CaC [C2/m, no. 12] / r2SCAN+rVV10 / elastic constant C11 61.9 GPa / elastic constant C12 15.5 GPa / elastic constant C13 20.3 GPa / elastic constant C22 78.4 GPa / elastic constant C23 9.0 GPa / elastic constant C33 57.9 GPa
Cu3MnTe2S2 [Cmm2, no. 35] / r2SCAN / elastic constant C11 90.9 GPa / elastic constant C12 20.4 GPa / elastic constant C13 25.1 GPa / elastic constant C22 52.7 GPa / elastic constant C23 20.3 GPa / elastic constant C33 54.6 GPa
TiRh3Zn2 [Cmmm, no. 65] / r2SCAN / elastic constant C11 336 GPa / elastic constant C12 121 GPa / elastic constant C13 159 GPa / elastic constant C22 337 GPa / elastic constant C23 156 GPa / elastic constant C33 292 GPa
Zr5Mn4Al [Pmmm] / r2SCAN / elastic constant C44 73.1 GPa / elastic constant C55 41.3 GPa / elastic constant C66 80.4 GPa